DFT results

- MgGeO2(OH)2 (Pm): DFT-r2SCAN shear modulus 103 GPa, modulus of elasticity in tension 248 GPa
- Pd2As (P-62m): DFT-r2SCAN shear modulus 14 GPa, modulus of elasticity in tension 42 GPa